{"compound": "ordered Mg0.5Zn0.5O", "space_group": "I-42d", "method": "DFT (r2SCAN)", "band-gap shift per unit pressure [meV/GPa]": 23.6, "calculated derivative of the band gap with respect to ln V [eV]": -3.23, "calculated volume deformation potential of the minimum direct band gap [eV]": -3.23, "bulk modulus B [GPa]": 137}
{"compound": "KNiGa2(PO4)3·2H2O", "space_group": "C2/c", "method": "r2SCAN+U", "band-gap shift per unit pressure [meV/GPa]": 33.6, "calculated derivative of the band gap with respect to ln V [eV]": -2.56, "log-log slope of magnetic moment versus volume": -0.02, "bulk modulus B [GPa]": 76.3}
{"compound": "Sr3In2As4", "space_group": "C2/c", "method": "r2SCAN+rVV10", "band-gap shift per unit pressure [meV/GPa]": 39.9, "calculated derivative of the band gap with respect to ln V [eV]": -1.78, "calculated volume deformation potential of the minimum direct band gap [eV]": -1.78, "bulk modulus B [GPa]": 44.7}
{"compound": "MgV2O4", "space_group": "P1", "method": "r2SCAN+U", "band-gap shift per unit pressure [meV/GPa]": -11.6, "calculated derivative of the band gap with respect to ln V [eV]": 2.06, "calculated volume deformation potential of the minimum direct band gap [eV]": 1.88, "log-log slope of magnetic moment versus volume": 0.23, "bulk modulus B [GPa]": 178}
{"compound": "V3SiS6", "space_group": "P6_3/mcm", "method": "DFT (r2SCAN)", "band-gap shift per unit pressure [meV/GPa]": -12.9, "calculated derivative of the band gap with respect to ln V [eV]": 0.88, "calculated volume deformation potential of the minimum direct band gap [eV]": -3.89, "log-log slope of magnetic moment versus volume": 1.54, "bulk modulus B [GPa]": 68.5}
{"compound": "NiMnCr2O6", "space_group": "R3", "method": "r2SCAN+U", "band-gap shift per unit pressure [meV/GPa]": 8.6, "calculated derivative of the band gap with respect to ln V [eV]": -1.91, "calculated volume deformation potential of the minimum direct band gap [eV]": -1.71, "log-log slope of magnetic moment versus volume": 0.38, "bulk modulus B [GPa]": 224}
{"compound": "BiCoO(AsO4)", "space_group": "P-1", "method": "r2SCAN+U", "band-gap shift per unit pressure [meV/GPa]": -3.3, "calculated derivative of the band gap with respect to ln V [eV]": 0.22, "calculated volume deformation potential of the minimum direct band gap [eV]": 0.38, "log-log slope of magnetic moment versus volume": 0.01, "bulk modulus B [GPa]": 66.6}
{"compound": "RuC3O3Br2", "space_group": "C2/m", "method": "r2SCAN+rVV10", "band-gap shift per unit pressure [meV/GPa]": -34.6, "calculated derivative of the band gap with respect to ln V [eV]": 0.45, "calculated volume deformation potential of the minimum direct band gap [eV]": 0.53, "bulk modulus B [GPa]": 13.0}
{"compound": "FeVSbO6", "space_group": "P42nm", "method": "r2SCAN+U", "band-gap shift per unit pressure [meV/GPa]": 2.2, "calculated derivative of the band gap with respect to ln V [eV]": -0.49, "calculated volume deformation potential of the minimum direct band gap [eV]": -0.49, "log-log slope of magnetic moment versus volume": 0.17, "bulk modulus B [GPa]": 224}
{"compound": "Ca5Mn8O13", "space_group": "R3m", "method": "r2SCAN+U", "band-gap shift per unit pressure [meV/GPa]": 23.0, "calculated derivative of the band gap with respect to ln V [eV]": -3.27, "calculated volume deformation potential of the minimum direct band gap [eV]": -3.27, "log-log slope of magnetic moment versus volume": 0.09, "bulk modulus B [GPa]": 142}
{"compound": "RuBrF3", "space_group": "Cmmm", "method": "r2SCAN+rVV10", "band-gap shift per unit pressure [meV/GPa]": -55.8, "calculated derivative of the band gap with respect to ln V [eV]": 0.91, "calculated volume deformation potential of the minimum direct band gap [eV]": 0.60, "log-log slope of magnetic moment versus volume": 0.18, "bulk modulus B [GPa]": 16.3}
{"compound": "Ba2Ag2TeSeF2", "space_group": "P4mm", "method": "DFT (r2SCAN)", "band-gap shift per unit pressure [meV/GPa]": 61.2, "calculated derivative of the band gap with respect to ln V [eV]": -2.95, "calculated volume deformation potential of the minimum direct band gap [eV]": -2.95, "bulk modulus B [GPa]": 48.2}
{"compound": "LaI3", "space_group": "Cmcm", "method": "r2SCAN+rVV10", "band-gap shift per unit pressure [meV/GPa]": -171, "calculated derivative of the band gap with respect to ln V [eV]": 3.11, "calculated volume deformation potential of the minimum direct band gap [eV]": 1.79, "bulk modulus B [GPa]": 18.2}
{"compound": "V3O7 (trivanadium heptoxide)", "space_group": "C2/c", "method": "r2SCAN+U", "band-gap shift per unit pressure [meV/GPa]": -15.9, "calculated derivative of the band gap with respect to ln V [eV]": 1.17, "calculated volume deformation potential of the minimum direct band gap [eV]": 1.01, "log-log slope of magnetic moment versus volume": 0.16, "bulk modulus B [GPa]": 73.5}
{"compound": "TbCrTeO6", "space_group": "P-31c", "method": "r2SCAN+U", "remark": "4f levels left out; 4f moments left out", "band-gap shift per unit pressure [meV/GPa]": 20.4, "calculated derivative of the band gap with respect to ln V [eV]": -3.26, "log-log slope of magnetic moment versus volume": 0.12, "bulk modulus B [GPa]": 160}
{"compound": "Ca2SnVO6", "space_group": "P2_1/c", "method": "r2SCAN+U", "band-gap shift per unit pressure [meV/GPa]": -6.3, "calculated derivative of the band gap with respect to ln V [eV]": 1.12, "calculated volume deformation potential of the minimum direct band gap [eV]": 1.01, "log-log slope of magnetic moment versus volume": 0.42, "bulk modulus B [GPa]": 176}
{"compound": "layered perovskite La2Ag2Ti3O10", "method": "DFT (r2SCAN)", "band-gap shift per unit pressure [meV/GPa]": -67.7, "calculated derivative of the band gap with respect to ln V [eV]": 9.12, "calculated volume deformation potential of the minimum direct band gap [eV]": 4.00, "bulk modulus B [GPa]": 135}
{"compound": "Li3VO4·6H2O", "space_group": "R3", "method": "DFT (r2SCAN)", "band-gap shift per unit pressure [meV/GPa]": 11.0, "calculated derivative of the band gap with respect to ln V [eV]": -0.48, "calculated volume deformation potential of the minimum direct band gap [eV]": -0.49, "bulk modulus B [GPa]": 43.4}
{"compound": "AuIn5S8", "space_group": "F-43m", "method": "DFT (r2SCAN)", "band-gap shift per unit pressure [meV/GPa]": 56.3, "calculated derivative of the band gap with respect to ln V [eV]": -4.30, "calculated volume deformation potential of the minimum direct band gap [eV]": -4.85, "bulk modulus B [GPa]": 76.5}
{"compound": "gammaII-lithium iron silicate", "method": "r2SCAN+U", "band-gap shift per unit pressure [meV/GPa]": 33.8, "calculated derivative of the band gap with respect to ln V [eV]": -2.70, "calculated volume deformation potential of the minimum direct band gap [eV]": -2.70, "log-log slope of magnetic moment versus volume": 0.06, "bulk modulus B [GPa]": 79.7}
{"compound": "Ca4ZnFe3Si8O24", "space_group": "P2", "method": "r2SCAN+U", "band-gap shift per unit pressure [meV/GPa]": 11.4, "calculated derivative of the band gap with respect to ln V [eV]": -1.28, "log-log slope of magnetic moment versus volume": 0.01, "bulk modulus B [GPa]": 112}
{"compound": "SnSe2 (tin diselenide)", "space_group": "I-42d", "method": "r2SCAN+rVV10", "band-gap shift per unit pressure [meV/GPa]": -131, "calculated derivative of the band gap with respect to ln V [eV]": 2.18, "calculated volume deformation potential of the minimum direct band gap [eV]": 2.18, "bulk modulus B [GPa]": 16.6}
{"compound": "Rb2Sc4O7", "space_group": "P-31m", "method": "DFT (r2SCAN)", "band-gap shift per unit pressure [meV/GPa]": 18.4, "calculated derivative of the band gap with respect to ln V [eV]": -1.98, "calculated volume deformation potential of the minimum direct band gap [eV]": -2.24, "bulk modulus B [GPa]": 107}
{"compound": "Ti3Sb2(PO4)6", "space_group": "R3", "method": "DFT (r2SCAN)", "band-gap shift per unit pressure [meV/GPa]": 36.0, "calculated derivative of the band gap with respect to ln V [eV]": -1.78, "calculated volume deformation potential of the minimum direct band gap [eV]": -1.47, "bulk modulus B [GPa]": 49.4}
{"compound": "Bi3Mn4O12(NO3) (bismuth manganese oxynitrate)", "space_group": "P312", "method": "r2SCAN+U+rVV10", "band-gap shift per unit pressure [meV/GPa]": -9.7, "calculated derivative of the band gap with respect to ln V [eV]": 0.91, "calculated volume deformation potential of the minimum direct band gap [eV]": 0.91, "log-log slope of magnetic moment versus volume": 0.24, "bulk modulus B [GPa]": 93.5}
{"compound": "Sr2FeO3", "space_group": "Immm", "method": "r2SCAN+U", "band-gap shift per unit pressure [meV/GPa]": -22.5, "calculated derivative of the band gap with respect to ln V [eV]": 2.27, "calculated volume deformation potential of the minimum direct band gap [eV]": 2.05, "log-log slope of magnetic moment versus volume": 0.07, "bulk modulus B [GPa]": 101}
{"compound": "ZnMnSnF6", "space_group": "P-31c", "method": "r2SCAN+U", "band-gap shift per unit pressure [meV/GPa]": -41.0, "calculated derivative of the band gap with respect to ln V [eV]": 2.77, "log-log slope of magnetic moment versus volume": 0.00, "bulk modulus B [GPa]": 67.6}
{"compound": "BaLu2Se4", "space_group": "Pnma", "method": "r2SCAN+rVV10", "band-gap shift per unit pressure [meV/GPa]": -51.9, "calculated derivative of the band gap with respect to ln V [eV]": 3.13, "calculated volume deformation potential of the minimum direct band gap [eV]": 3.13, "bulk modulus B [GPa]": 60.3}
{"compound": "Ge3As2Se6", "space_group": "R-3m", "method": "r2SCAN+rVV10", "band-gap shift per unit pressure [meV/GPa]": -27.0, "calculated derivative of the band gap with respect to ln V [eV]": 1.20, "calculated volume deformation potential of the minimum direct band gap [eV]": 1.17, "bulk modulus B [GPa]": 44.5}
{"compound": "Al7Te10", "space_group": "R32", "method": "r2SCAN+rVV10", "band-gap shift per unit pressure [meV/GPa]": 50.7, "calculated derivative of the band gap with respect to ln V [eV]": -1.19, "calculated volume deformation potential of the minimum direct band gap [eV]": -1.77, "bulk modulus B [GPa]": 23.5}
{"compound": "RhF3 (rhodium trifluoride)", "space_group": "Pnma", "method": "DFT (r2SCAN)", "band-gap shift per unit pressure [meV/GPa]": 35.5, "calculated derivative of the band gap with respect to ln V [eV]": -2.33, "calculated volume deformation potential of the minimum direct band gap [eV]": -2.96, "bulk modulus B [GPa]": 65.7}
{"compound": "usovite-type Ba2CaCoV2F14", "method": "r2SCAN+U", "band-gap shift per unit pressure [meV/GPa]": -4.4, "calculated derivative of the band gap with respect to ln V [eV]": 0.29, "calculated volume deformation potential of the minimum direct band gap [eV]": 0.30, "log-log slope of magnetic moment versus volume": 0.03, "bulk modulus B [GPa]": 67.0}